Ga6Sr (No. 123) was studied in r2SCAN meta-GGA, where its ΔEf equals -0.30 eV/atom.
ordered Cs0.5K0.5ZnAs (No. 164) was studied in HSE06 hybrid DFT, where its ΔEf equals -0.53 eV/atom.
Within GGA-PBEsol, Bi8PdRh2Zn (No. 139) is found to have a ΔEf of -0.15 eV/atom.
Within r2SCAN+D3(BJ), an ultrathin sheet of Bi5S2SbTe7 (No. 8) (1-layer-thick film) is found to have a ΔEf of -0.21 eV/atom.
Na3Bi (P-3c1) was studied in GGA-PBEsol, where its ΔEf equals -0.38 eV/atom. Experimentally, Na3Bi (P63/mmc) has a formation enthalpy of -190.5 kJ/mol.
Se4Sn2Te2Zr (No. 8) was studied in GGA-PBEsol (remark: doubtful: it includes the strain energy of another functional's geometry), where its ΔEf equals -0.54 eV/atom.
Ga4LaYZn4 (No. 65) was studied in SOGGA11, where its ΔEf equals -0.47 eV/atom.
Within HSE06 hybrid DFT, trigonal silver fulminate (AgNCO) (R-3) is found to have a ΔEf of 0.38 eV/atom.